According to BEEF-vdW, TaIr (space group Pnma) has a formation energy of -0.56 eV atom⁻¹.
At the HSE12s level, a two-dimensional (2D) nanosheet of Sn4Se3Te shows a calculated direct gap Eg,dir of 1.425 eV and a direction-averaged hole mass mh (harmonic mean) of 0.178 m_0.
At the DFT (r2SCAN) level, trigonal Sn9Si7 (space group P3m1) (at 4 GPa) shows a (V − V0)/V0 of -6.014 %.
According to PET-OMat-S (machine-learned potential), tetragonal Pb2MgSeTe2 (space group I4/mmm) has an elastic stiffness c44 of 13.43 GPa, a ν (Hill average) of 0.239, a longitudinal sound speed in the polycrystalline material of 3.017 km s⁻¹, a polycrystalline transverse sound velocity of 1.767 km s⁻¹ and a θD from elastic constants of 184.1 K.
According to hybrid DFT (HSE06), Ni3Cu3Ga2 (space group Pmmm) (-3% biaxial strain in the (010) plane) has a density of states N(E) averaged over approximately EF ± 0.2 eV of 0.192 states/eV per atom.
According to hybrid DFT (HSE06), trigonal Sn3Zn3Se5Te (space group P3m1) has a volume of 31.1 Å^3/atom.
According to hybrid DFT (HSE06), orthorhombic Fe2PdAl2B2 (space group Cmmm) (-2.4% biaxial strain in the (001) plane, other dimensions held) has a calculated E_gap of 0.00 eV.
At the DFT (r2SCAN) level, cubic Mg2SnSe4 (space group Fd-3m) shows a formation energy of -0.97 eV atom⁻¹.
At the DFT-PBEsol level, La2Zr2Se7 (space group Fd-3m) shows a calculated E_gap of 0.82 eV.
At the DFT (r2SCAN) level, HfCoGe2 (space group P4/nmm) shows a formation energy of -0.44 eV atom⁻¹.
According to hybrid DFT (HSE06), orthorhombic Ga2Al2B3N7 (space group Imm2) has a calculated direct gap Eg,dir of 4.441 eV.
According to r2SCAN+D3(BJ), rhombohedral La2PbI2 (space group R-3m) has a direction-averaged hole mass mh (harmonic mean) of 0.662 m_0 and a median optical excitation energy of 1.904 eV.
At the vdW-DF-C09 level, cubic antiperovskite Sr3SiO (space group Pm-3m) shows a longitudinal sound speed in the polycrystalline material of 5.259 km s⁻¹, a polycrystalline transverse sound velocity of 3.271 km s⁻¹ and a θD from elastic constants of 367.8 K.
At the PET-OMat-S (machine-learned potential) level, SrCoF4 (space group Cmcm) (remark: without LO-TO splitting) shows a highest optical phonon frequency at Γ of 543 cm-1.
According to PBEsol+SOC, orthorhombic VTiAs2 (space group Pmc21) (on the lattice of VCrAs2) has a density of states N(E) averaged over approximately EF ± 0.2 eV of 0.718 states/eV per atom.
According to DFT (r2SCAN), hexagonal CsScS2 (space group P63/mmc) (remark: without LO-TO splitting) has a highest optical phonon frequency at Γ of 363 cm-1.
According to hybrid DFT (HSE06), orthorhombic In4AlP3As2 (space group Imm2) has a calculated direct gap Eg,dir of 1.200 eV and a median optical excitation energy of 4.682 eV.
At the DFT (r2SCAN) level, tetragonal RuPdSi (space group P4/nmm) shows a volume of 14.8 Å^3/atom.
At the rev-vdW-DF2 level, monoclinic strontium scandate (SrSc2O4) (space group C2/m) shows a volume of 14.2 Å^3/atom.
At the SevenNet-0+D3(BJ) (machine-learned potential) level, BaPbBr (space group R-3m) (on the lattice of BaPbI) shows an isotropic shear modulus μ (Hill approximation) of 6.10 GPa, an E_VRH of 15.08 GPa, an elastic stiffness c11 of 33.89 GPa, an elastic stiffness c12 of 18.20 GPa, an elastic stiffness c13 of 2.79 GPa and an elastic stiffness c33 of 5.88 GPa.
According to DFT-PBEsol, rhombohedral ZnGd3O (space group R-3m) has a density of states N(E) averaged over approximately EF ± 0.4 eV of 1.028 states/eV per atom, an isotropic shear modulus μ (Hill approximation) of 47.40 GPa, an E_VRH of 119.1 GPa, an elastic stiffness c11 of 141.3 GPa, an elastic stiffness c12 of 48.33 GPa and an elastic stiffness c13 of 54.86 GPa.
At the hybrid DFT (HSE06) level, rhombohedral Al4BNP4 (space group R3m) shows a calculated E_gap of 1.29 eV.
At the DFT (r2SCAN) level, trigonal KTlZn2As2 (space group P-3m1) shows a ρ of 5.609 g cm⁻³, a mean nearest-neighbour distance of 2.774 Å, a lattice parameter along the a axis of 4.193 Å, a unit cell dimension c of 10.19 Å and an average distance from the As site to its 3 nearest neighbors of 2.423 Å.
At the DFT (r2SCAN) level, AgGa2PSe2 (space group I-4m2) shows a median optical excitation energy of 4.857 eV.